DFT results

Calculations on the fluorine interstitial in MgAl2O4 spinel with hybrid DFT (HSE06) (remark: the guest may have taken a host atom's site) yield a dNN(F–Al) at q = +1 of 1.91 Å.
With DD-RSH-CAM, we obtain for interstitial F in alpha-Al2O3 (R-3c) a dNN(F–Al) at q = +3 of 1.77 Å, a dNN(F–Al) at q = +2 of 1.77 Å, a dNN(F–Al) at q = +1 of 1.79 Å and a dNN(F–Al) at q = -1 of 1.79 Å.